LDA predicts that the (100) face of ThPt2Si2 in P4/nmm (thickness t = 4.3 Å) has a density of states within about 0.2 eV of the Fermi level of 0.741 states/eV per atom.
BLYP gives N_C (site 4 of 4) in VSi3C4 in P3m1 (on 1 of 16 sublattice sites) a density of states within about 0.4 eV of the Fermi level of 0.281 states/eV per atom, a net spin moment of the cell of 0.004 μB and a largest spin moment on one atom of 0.001 μB.
PBE+D3 gives the (110) surface of LiAg2Cd in Fm-3m (4.7 Å film) (remark: doubtful: it includes the strain energy of another functional's geometry) a surface energy of 1.14 J/m².
PBEsol gives the (100) surface of YNi2B2C in I4/mmm (7.0 Å film) a mean distance to the nearest neighbour of 1.822 Å, a distance between the film's outermost nuclei of 5.470 Å and a shortest distance between two atoms of 1.458 Å.
PBE+D3(BJ) predicts that V2PAsS6 in Cm has an energy of formation of -0.57 eV per atom.
PBEsol predicts that the (001) surface of α-MoSi2 in I4/mmm (15.6 Å film) has a density of states within about 0.2 eV of the Fermi level of 0.261 states/eV per atom.
Measurements on unstrained WSe2 (P63/mmc) find a band gap of 1.2 eV (indirect). HSE06 predicts that 2H-WSe2 in P63/mmc (under +0.8% of biaxial strain in the (0001) plane) has a calculated widest gap near the Fermi level of 1.345 eV and a calculated gap between filled and empty levels of 1.345 eV.
PBE gives neutral O_i in HfSn3C4 in P-43m (32-atom host supercell, chemical potentials taken from the elemental phases) a defect formation energy of -0.94 eV.